First-principles data

reduced-density amorphous InGaZnO₄ (ρ = 5.24 g cm⁻³), Zn atom (bonded to 4 O; 2.42 Å from the defect) at interstitial H (charge -1; as a hydroxyl; nearest metals Zn at 2.4 Å, Zn at 2.4 Å, Ga at 2.7 Å, In at 3.0 Å and Zn at 3.4 Å) / HSE06 on r2SCAN geometries (remark: such values missed their lab check; a learned potential made the glass; metals trap two of the electrons, and in HSE06 such forms are almost never as stable as charge +1; includes a lasting rearrangement of the glass) / zinc-67 quadrupolar coupling C_Q: -19.4 MHz